r2SCAN on HSE06 geometries gives the carbon-titanium pair (CSi–TiSi) in 4H-carborundum (4H polytype, charge -1, spin 1/2, on the quasi-cubic site of Si and the quasi-cubic site of Si, about C1 symmetry, nucleus: Si with 4 C at 1.83 to 1.90 Å, 3.15 Å from the atom with the most spin) (remark: rough, as it's sensitive to the k-mesh; the isotropic part lacks core polarization) an isotropic hyperfine interaction with the ²⁹Si nucleus of -42.2 MHz and an axial spin-dipolar term b of the ²⁹Si A-tensor (A∥ = a<sub>iso</sub> + 2b) of -1.13 MHz.
DFT-HSE06 gives a gold substitutional adjacent to the vanadium interstitial in diamond cubic elemental silicon (charge -1, spin 3/2, about C3v symmetry, nucleus: Si with 4 Si at 2.36 to 2.43 Å and 1 V at 2.72 Å, 2.72 Å from the atom with the most spin, mean of 3 alike) (remark: sensitive to the k-mesh; the isotropic part lacks core polarization) an isotropic hyperfine interaction with the ²⁹Si nucleus of 5.19 MHz and an axial spin-dipolar term b of the ²⁹Si A-tensor (A∥ = a<sub>iso</sub> + 2b) of -2.59 MHz.
DD-PBE0 on HSE06 geometries predicts that Ir on Si's site in beta-Si3N4 [P63/m] (charge -1, spin 1, about Cs symmetry, nucleus: Si with 4 N at 1.67 to 1.79 Å, 2.8 Å from the atom with the most spin) (remark: the ground state is unsure; the isotropic part lacks core polarization) has an isotropic hyperfine interaction with the ²⁹Si nucleus of 4.42 MHz and an axial spin-dipolar term b of the ²⁹Si A-tensor (A∥ = a<sub>iso</sub> + 2b) of -0.79 MHz.
DFT-HSE06 predicts that Cd on Si's site in alpha-quartz SiO2 [P3221] (charge -1, spin 1/2, about C1 symmetry, nucleus: Si with 4 O at 1.57 to 1.64 Å, 4.13 Å from the atom with the most spin) (remark: the isotropic part lacks core polarization) has an isotropic hyperfine interaction with the ²⁹Si nucleus of 0.95 MHz and an axial spin-dipolar term b of the ²⁹Si A-tensor (A∥ = a<sub>iso</sub> + 2b) of -0.29 MHz.